Simulation summary

When PbZnSSe [P3m1] (at a pressure of 6 GPa) is calculated with GGA-PBE, the relative volume change is -11.74 %.